Calculated properties

Formula, Symmetry, System, Theory, Calculated VBM–CBM gap [eV]
Ti4N4At3Br, Fmm2, -, vdW-DF2, 0.00
LaCo2GeP, I4mm, -, GGA-PBEsol, 0.00
Ga2AlP2Bi, I-4m2, -, LDA, 0.00
VPdNi2Ge2, P4mm, at p = 15 GPa, GGA-PBEsol, 0.00